Computed values

PBEsol+DMFT run on Ti3TaN (Pm-3m) finished: computed band gap = 0.00 eV
HSE06 run on Sc2Pd2Ag(100) (P4/mbm), 14.7 Å film finished: computed band gap = 0.00 eV
GW (G0W0 from r2SCAN) run on RbReO4 (I41/a) finished: computed band gap = 7.78 eV
HISS run on Pd4BiP (Cm) finished: computed band gap = 0.00 eV